Simulation summary

Formula & Symmetry & System & Theory & Remark & Result \\
\hline
monoclinic Ge₃Si₅ & Cm & uniaxially strained by -1.5% along [100] & PBEsol & - & calculated minimum vertical band gap 0.620 eV \\
orthorhombic CuRh & Pmma & - & r2SCAN & - & magnetization M 0.47 Bohr magnetons per atom \\
trigonal Zr₂GeSiO₈ & P3m1 & - & PBE & doubtful: it includes the strain energy of another functional's geometry & ΔEf -2.58 eV/atom \\
hexagonal RhLi & P-6m2 & - & r2SCAN & - & electronic density of states near the Fermi level (within about 0.2 eV) 0.735 states/eV per atom; mean Fermi speed 4.571 10⁵ m/s \\
monoclinic Cd₅SeTe₄ & C2/m & constrained to the Sn₅SeTe₄ lattice & PBE & - & mean nearest-neighbour (NN) spacing 2.897 Å; avg. NN distance at the Cd site (6 neighbors) 3.174 Å \\
tetragonal Mn₆SiSnC₂ & P4/mmm & - & PBEsol & - & magnetization M 0.56 Bohr magnetons per atom \\
ZrTiIr4 & F-43m & - & rev-vdW-DF2 & - & electronic density of states near the Fermi level (within about 0.2 eV) 1.077 states/eV per atom \\
Ca2FeMoO6 & P21/c & +3% biaxial strain in the (010) plane & PET-MAD-S 1.6 (machine-learned potential) & - & E(ε) − E(0) 17.65 meV atom⁻¹; mean biaxial stress (tension positive) 8.314 GPa \\
monoclinic Mo₃WSe₂Te₆ & Cm & uniaxially strained by -1.5% along [010] & rev-vdW-DF2 & - & hole effective mass (harmonic mean over directions) 2.484 m₀; E(ε) − E(0) 2.388 meV atom⁻¹; stress along the uniaxial loading direction (positive for tension) -2.075 GPa \\
tetragonal In₂AsSb & P-4m2 & - & vdW-DF & - & volume 28.8 Å³/atom \\
antifluorite Li₂Te & Fm-3m & uniaxially strained by -3% along [001] & revPBE+D3 & - & E(ε) − E(0) 2.410 meV atom⁻¹; stress along the uniaxial loading direction (positive for tension) -1.093 GPa \\
RhCd2 & P4/mmm & +0.8% biaxial strain in the (001) plane & PBEsol & - & εzz (z normal to the (001) plane) -0.680 % \\
orthorhombic Ti₂GeO₆ & C222 & uniaxially strained by +1.2% along [100] & rigid-ion Morse (force field) & - & volume 18.5 Å³/atom \\
tetragonal Al₃CuPd₃Pt & P4mm & -3.6% biaxial strain parallel to (100) & SevenNet-0 (machine-learned potential) & - & E(ε) − E(0) 7.052 meV atom⁻¹; mean biaxial stress (tension positive) -2.481 GPa \\
tetragonal Cu₂Ag₂PF & P4mm & pressure: 5 GPa & LDA & - & volume 13.1 Å³/atom \\
hexagonal Co₆WTa & P-6m2 & - & SevenNet-l3i5 (machine-learned potential) & - & single-crystal elastic constant C44 60.57 GPa; isotropic Poisson ratio (VRH) 0.379; polycrystalline longitudinal sound velocity 5.573 km/s; shear sound speed (polycrystalline) 2.460 km/s; Debye temperature (elastic) 362.7 K \\